Calculations on GdSnO in No. 129 with GGA-PBEsol yield a density of electronic states g(E) within roughly 0.2 eV on either side of the Fermi level of 0.217 states/eV per atom, a spin polarisation near the Fermi level of 3.45 % and a maximum spin magnetic moment on a single atom of 6.750 μB.

Calculations on Cu2HfSSe2 in No. 12 with r²SCAN yield a cell volume per atom of 20.2 Å3/atom.

Calculations on Y2CoNi4Si3 in No. 115 (-1% uniaxial strain parallel to [100]) with r²SCAN yield a unit cell dimension c of 9.534 Å, a theoretical density of 6.307 g/cm3, an average nearest-neighbor distance of 2.444 Å, a smallest first-neighbour distance of yttrium of 2.995 Å, a first-shell Y bond distance (max.) of 3.108 Å and a mean transverse strain ε_trans of 0.274 %.

With HISS, we obtain for C5H5NTe3 in No. 2 (+2.4% biaxial (001) strain at constant perpendicular cell length) a calculated VBM–CBM gap of 0.95 eV.

With DD-PBE0, we obtain for C18H10O2 in P21/c a calculated VBM–CBM gap of 4.44 eV.

Calculations on Li3NpO4 in No. 69 with GGA-PBEsol yield a total magnetic moment per atom of 0.25 μB/atom.

Calculations on CsClF2 in No. 194 with WC yield a cell volume per atom of 30.0 Å3/atom.

Calculations on tetragonal PTO in No. 99 (applied [110]–[001] shear of +1.5%) with r²SCAN (remark: doubtful) yield an average electron effective mass of 0.99 m0.

With WC, we obtain for SnBi2Se2Te2 in No. 119 (remark: doubtful: it includes the strain energy of another functional's geometry) a formation enthalpy of -0.18 eV atom⁻¹.

Calculations on Nb6W in No. 12 with PET-OMat-S (machine-learned potential) yield a lowest zone-centre optic mode frequency (negative when imaginary) of 88.16 cm⁻¹.

Calculations on UCuP2 in No. 139 with PET-OMat-S (machine-learned potential) yield a cell volume per atom of 16.4 Å3/atom.

Calculations on BaLaNiSbO6 in No. 8 (at a pressure of 2 GPa) with PBEsol+DMFT yield a long-time d-shell moment in the paramagnet (maximum over sites) of 1.864 μB and a maximum equal-time d-shell moment of 1.903 μB.

Calculations on Pd3Au2Al in No. 65 ((001)-plane biaxial strain: -1%) with GGA-PBEsol yield a density of electronic states g(E) within roughly 0.4 eV on either side of the Fermi level of 0.309 states/eV per atom, a total energy per atom referenced to zero strain of 0.921 meV/atom and an avg. in-plane stress (+ = tension) of -0.952 GPa.

Calculations on Ca3FeRuO8 in No. 160 (in the Ba3FeRuO8 lattice) with GGA-PBEsol yield a total magnetic moment per atom of 0.44 μB/atom.

Calculations on Zr2Pt2GaBi in I-42d with r²SCAN yield a formation enthalpy of -1.00 eV atom⁻¹.

Calculations on RbKHgTe in No. 216 with r²SCAN yield an average electron effective mass of 0.38 m0.